crystal & symmetry & system & theory & result \\
\hline
CaRhO6Br & P312 & +2.4% biaxial strain in the (0001) plane & CHGNet 0.3.0 (machine-learned potential) & energy relative to the unstrained cell 11.37 meV/atom; mean in-plane stress, positive in tension 5.538 GPa \\
SrSnO3 & Imma, #74 & +3.6% uniaxial strain along [010] & PBEsol+D3(BJ) & energy relative to the unstrained cell 10.70 meV/atom; uniaxial stress, positive in tension 6.911 GPa \\
Ge4STe3 & R3m & +1% biaxial strain in the (0001) plane & OFR2 & energy relative to the unstrained cell 0.778 meV/atom; mean in-plane stress, positive in tension 0.662 GPa \\
K2CdTiO4 & I-4, #82 & +1.12% shear strain between [001] and [110] & r²SCAN+D3(BJ)-ATM & energy relative to the unstrained cell 0.141 meV/atom; shear stress 0.237 GPa \\
ordered Sn0.5Si0.375Ge0.125 & P3m1, #156 & +1.5% biaxial strain in the (0001) plane, other dimensions held & r2SCAN & energy relative to the unstrained cell 5.654 meV/atom; mean in-plane stress, positive in tension 2.210 GPa \\
In3GaTe2Se2 & R3m, #160 & -2.4% biaxial strain in the (0001) plane & r²SCAN+D3(BJ) & energy relative to the unstrained cell 9.142 meV/atom; mean in-plane stress, positive in tension -2.020 GPa \\
TaW4Cr4 & I4/mmm & -2% biaxial strain in the (001) plane & MACE-MPA-0 (machine-learned potential) & energy relative to the unstrained cell 18.88 meV/atom; mean in-plane stress, positive in tension -10.61 GPa \\
Ba3BiAs4 & Immm, #71 & +1.5% uniaxial strain along [001] & rVV10 & energy relative to the unstrained cell 1.026 meV/atom; uniaxial stress, positive in tension 0.642 GPa \\
HgZn3S4 & P3m1 & -1% biaxial strain in the (0001) plane & Stillinger-Weber (force field) & energy relative to the unstrained cell 1.436 meV/atom; mean in-plane stress, positive in tension -1.052 GPa \\
Ba2LaTaO6 & R-3, #148 & +0.75% uniaxial strain along [1-100] & MACE-MPA-0 (machine-learned potential) & energy relative to the unstrained cell -0.434 meV/atom; uniaxial stress, positive in tension 0.573 GPa \\
tetragonal SrTiO3 & I4/mcm & +0.75% biaxial strain in the (110) plane & SevenNet-l3i5+D3(BJ) (machine-learned potential) & energy relative to the unstrained cell 1.469 meV/atom; mean in-plane stress, positive in tension 2.580 GPa \\
Ba2RuFeO6 & Fm-3m, #225 & +0.75% uniaxial strain along [111] & PET-OMat-S (machine-learned potential) & energy relative to the unstrained cell 0.560 meV/atom; uniaxial stress, positive in tension 1.751 GPa \\
B20 CoSi & P213, #198 & -3% biaxial strain in the (110) plane & MACE-MPA-0 (machine-learned potential) & energy relative to the unstrained cell 30.64 meV/atom; mean in-plane stress, positive in tension -15.66 GPa \\
PtO2 & Pa-3, #205 & +2.4% biaxial strain in the (111) plane & mBEEF & energy relative to the unstrained cell 18.34 meV/atom; mean in-plane stress, positive in tension 12.38 GPa \\
MnCoNi14 & Amm2, #38 & -2.4% uniaxial strain along [010] & PET-OMat-S (machine-learned potential) & energy relative to the unstrained cell 5.505 meV/atom; uniaxial stress, positive in tension -7.002 GPa \\
Mn6B2Si & Immm, #71 & -1.6% biaxial strain in the (100) plane & MACE-MPA-0 (machine-learned potential) & energy relative to the unstrained cell 5.629 meV/atom; mean in-plane stress, positive in tension -5.980 GPa \\